DFT results

compound, system, functional, remark, "adatom binding energy E_b, free-atom reference (positive = bound) [eV]"
single Nb adatom on the bare wurtzite ZnO(10-10) surface, no reaction with the surface, HSE06+D3(BJ)//r2SCAN+rVV10, the same calculation in r2SCAN+rVV10 missed its lab check; rests on an intact structure that is metastable against reacting with the surface, 3.29